r2SCAN meta-GGA gives Ga3AlAsN3 (Pm) a cell volume per atom of 13.7 A^3/atom. PET-OMat-S (machine-learned potential) gives Ta3NbW2Zn2 (I4mm) a cell volume per atom of 16.7 A^3/atom. DFT-LDA predicts that YZn2Ga (Amm2) has an electronic density of states near the Fermi level (within about 0.2 eV) of 0.356 states/eV per atom. DFT-LDA gives Co4AlSi3 (Im-3m) a theoretical band gap of 0.00 eV.